compound, symmetry, functional, bulk elastic modulus [GPa]
Au3Ag3Ga, "P63/m, No. 176", PET-OMat-S (machine-learned potential), 100
Ba4Ir3RhSb4F4, "I-42m, No. 121", PET-MAD-S 1.6 (machine-learned potential), 57